First-principles data

## 5-atom antimony nucleus on the surface of monolayer WS2, energetically best arrangement flat on the substrate
r²SCAN+rVV10 results
shortest Sb-Sb distance within the cluster: 2.67 Å
shortest distance to a surface S atom: 3.54 Å
net Bader charge on the cluster: 0.15 e
net Hirshfeld spin moment on the cluster: 0.9 μB
adhesion energy against the free cluster frozen in this shape (positive if bound): 0.87 eV